Simulation summary

amorphous In-Ga-Zn oxide (In:Ga:Zn = 5:1:3), In atom (neighbours O at 2.05, 2.13, 2.13, 2.14 and 2.33 Å; nearest metal Zn at 2.89 Å; 2.25 Å from the defect) at an O vacancy (charge +1; the missing O was bonded to 3 In and 1 Zn; nearest metals Zn at 1.9 Å, In at 2.1 Å, In at 2.2 Å, In at 2.8 Å and Zn at 3.0 Å)
functional: HSE06 on r²SCAN geometries
remark: not checked against measurements; a learned potential made the glass; it may ionize in a larger cell; this method's Ga and In couplings were 30 to 70% too small in two measured radicals; the isotropic part lacks core polarization; this form is never the stable one in HSE06
a_iso(¹¹⁵In): 169 MHz
principal value of A(¹¹⁵In) with the smallest magnitude: 163 MHz
principal value of A(¹¹⁵In) with the second-largest magnitude: 164 MHz
¹¹⁵In HFCC (largest-magnitude principal component): 181 MHz

in-plane diffusion of Ag in the Σ = 7 (321)[-111] symmetric tilt grain boundary of Au (fcc)
functional: DFT-PBEsol
remark: the same calculation in r2SCAN missed its lab check; may depend on the cell's width
change in diffusion activation energy from bulk to boundary (direction of lowest activation energy): -0.37 eV
activation energy in the easiest direction minus the bulk value, plus the segregation energy: -0.37 eV

aqueous species Ru(NH3)3(OH)(H2O)2²⁺, geometry: octahedral, multiplicity: 2
functional: ωB97M-V/SMD//B3LYP-D4 with 12 explicit outer waters
total IAO charge of the explicit outer hydration shell: 0.31 e

LiF (Fm-3m, no. 225), cleavage on the (110) plane, both surfaces Li–F terminated, initial interplanar distance 1.41 Å at the cleavage plane
functional: HSE06 on r²SCAN geometries
remark: not checked against measurements
relaxed cleavage energy (sum over both faces, 1×1 cell): 1.632 J/m²

Ga-Zn-O in the amorphous phase (Ga:Zn at. ratio 5:1), Ga atom (bonded to 4 O; 2.47 Å from the defect) at an O vacancy holding two H (charge +2; as one H on metal and a hydroxyl; the missing O was bonded to 3 Ga; nearest metals Ga at 1.8 Å, Ga at 1.9 Å, Ga at 2.2 Å, Ga at 3.4 Å and Ga at 3.7 Å)
functional: HSE06 on r²SCAN geometries
remark: such values missed their lab check; a learned potential made the glass
⁷¹Ga C_Q: -19.7 MHz

anion dissociation (ZrS2⁻ → ZrS⁻ + S, gas phase)
functional: ωB97M-V//ωB97X-D3(BJ)
remark: not checked against measurements
dissociation energy at 0 K: 5.77 eV

gas-phase reaction InMe2Cl + HF → InMe2F + HCl
functional: PBE0-D3(BJ)
remark: not checked against measurements
heat of reaction at 298 K (ΔH, negative if exothermic): 52.4 kJ/mol
entropy of reaction at 298 K and 1 bar: 8 J/(mol K)

osbornite (TiN), indium at the titanium position
functional: DFT-PBEsol
remark: not checked against measurements
triply degenerate eigenvalue of the elastic dipole tensor (> 0 for dilatation of the crystal): 12.9 eV